IrAl [Pm-3m], Sc diffusion by exchange with a vacancy, substituting for Al, as a complex with a vacant Al site
functional: PBEsol on r²SCAN geometries
remark: not checked against measurements; activation energies built on it missed their lab check
activation energy for migration in three dimensions: 3.10 eV
peak energy of the highest impurity–vacancy exchange step, measured from the most strongly bound impurity–vacancy pair: 3.10 eV

OsAl [Pm-3m], Fe migration by the vacancy mechanism, on Os's site, paired with a vacancy of Os
functional: r²SCAN
remark: not checked against measurements; an upper bound; activation energies built on it missed their lab check
activation energy for migration in three dimensions: 2.90 eV
peak energy of the highest impurity–vacancy exchange step, measured from the most strongly bound impurity–vacancy pair: 2.24 eV

NbSi2 [P6_222], Sb diffusion by exchange with a vacancy, substituting for Si, as a complex with a vacant Si site
functional: PBEsol on r²SCAN geometries
remark: not checked against measurements; activation energies built on it missed their lab check
activation energy for migration in three dimensions: 1.21 eV
peak energy of the highest impurity–vacancy exchange step, measured from the most strongly bound impurity–vacancy pair: 0.84 eV

ZrSiO4 [I4_1/amd], interstitial Ge diffusion, path: the lowest for long-range travel along one line, charge +4
functional: GGA-PBEsol
remark: depends on the cell's size; not checked against measurements
migration energy barrier: 0.99 eV

sinoite (Si2N2O), interstitial He diffusion, path: the lowest for long-range travel along one line, charge 0
functional: r²SCAN
remark: not checked against measurements
migration energy barrier: 0.23 eV
migration volume (positive if pressure raises the barrier): 1.2 Å3
slope of migration energy vs. tensile biaxial strain in the (001) plane: -18 meV/%
strain coefficient of the migration energy under uniaxial tension along [100]: 6 meV/%

RuTi [Pm-3m], Zn diffusion by exchange with a vacancy, substituting for Ti, as a complex with a vacant Ti site
functional: RPBE on r²SCAN geometries
remark: not checked against measurements; an upper bound; activation energies built on it missed their lab check
activation energy for migration in three dimensions: 2.47 eV
peak energy of the highest impurity–vacancy exchange step, measured from the most strongly bound impurity–vacancy pair: 1.83 eV

Ni2Si [Pnma], In diffusion by exchange with a vacancy, Ni sublattice, paired with V_Ni, lattice parameters b < a < c
functional: optB86b-vdW on r²SCAN geometries
remark: not checked against measurements; activation energies built on it missed their lab check
diffusion barrier along [100]: 1.38 eV
upper bound on E_m for in-plane migration in (001): 1.39 eV
upper limit on the migration energy for diffusion in all three dimensions: 1.62 eV
peak energy of the highest impurity–vacancy exchange step, measured from the most strongly bound impurity–vacancy pair: 1.03 eV

diffusion of the pair of substitutional Mg and a vacancy on Si sites in bulk fluorite NiSi2
functional: RPBE
remark: not checked against measurements
activation energy for migration: 1.20 eV